Computed values

| formula | symmetry | case | method | remark | net moment change per monovacancy (ΔM_vac) [Bohr magnetons] |
|---|---|---|---|---|---|
| Ba3V6O17(O2) | P1 | neutral V vacancy | r2SCAN | - | 1 |
| O₆Pa₂Pb | No. 71 | neutral oxygen vacancy defect | r2SCAN | unsure | 0.00 |
| Ru₆ScSi₂Ti₃ | No. 71 | neutral titanium vacancy defect | r2SCAN | - | 0.00 |
| Cd₂Li₄P₂Se | No. 164 | neutral selenium vacancy defect | r2SCAN | - | 0.00 |
| LiSr2BiSe | P4/nmm | neutral Se vacancy | r2SCAN | - | 0.00 |
| LaSc₃Se₆ | No. 11 | neutral scandium vacancy defect | r2SCAN | - | 0.00 |
| N₄Si₂Zr | No. 164 | neutral nitrogen vacancy defect | r2SCAN | - | 0.00 |
| Bi₄MgS₇ | No. 12 | neutral bismuth vacancy defect | r²SCAN+rVV10 | - | 1 |